Calculated properties

r²SCAN+rVV10 predicts that InCr₂Te₄ in #227 has a plasma frequency of 2.06 eV, a rms Fermi velocity of 4.03 ×10⁵ m/s, a resistivity times mean free path of 49.8 ×10⁻¹⁶ Ω m² and a spin polarisation of current of 32 %.
r2SCAN predicts that MgZn2MnS4 in I-42m has a distance to the next valence band of its spin of 0.09 eV.
r²SCAN+rVV10 shifted to the HSE06 gap predicts that C₁₀H₉BrO₃ in #4 has a refractive index at 589 nm (along b) of 1.72, a refractive index at 589 nm (along a) of 1.77 and a refractive index at 589 nm (perpendicular to the ab plane) of 1.79.
r2SCAN predicts that Rh₂TiGa in #139 has a volume of 14.0 Å³/atom.